First-principles data

* tetragonal ordered InP₀.₇₅Sb₀.₂₅ (I4̄2m): GGA-PBEsol K0 59 GPa
* orthorhombic ordered BaHf₀.₇₅Ti₀.₂₅O₃ (Amm2): GGA-PBEsol K0 157 GPa
* Ba2Al3GaO8 (P1): MACE-MPA-0 (machine-learned potential) K0 80 GPa
* BeCuGaSe3 (Cm): GGA-PBEsol K0 73 GPa
* cubic B₄As₃P (P4̄3m): AM05 K0 147 GPa
* trigonal BaCaOsO₆ (P3): MACE-MPA-0 (machine-learned potential) K0 68 GPa
* MgAg2Sn (P4/mmm): PET-OMAD-S (machine-learned potential) K0 71 GPa
* tetragonal HfSnTe₄ (I4̄): PET-OMAD-S (machine-learned potential) K0 11 GPa
* AlB2 (P6/mmm): GGA-PBEsol K0 190 GPa; vs measured: bulk modulus 170 GPa
* trigonal BaTeWO₆ (P3): PET-OMAD-S+D3(BJ) (machine-learned potential) K0 53 GPa
* Ti2PtAgAl2 (P-6m2): EAM (force field) K0 97 GPa
* trigonal BaSbAsO₆ (P312): GGA-PBEsol K0 103 GPa
* Sr2NiP (Amm2): SevenNet-0 (machine-learned potential) K0 36 GPa
* rhombohedral ordered In₀.₅Al₀.₅P₀.₇₅Sb₀.₂₅ (R3m): PET-MAD-S 1.6 (machine-learned potential) K0 64 GPa
* tetragonal Ir₄NbV₃ (I4/mmm): SevenNet-0 (machine-learned potential) K0 271 GPa
* trigonal ordered Ga₀.₅Al₀.₅Te₀.₅S₀.₅ (P3m1): rev-vdW-DF2 K0 28 GPa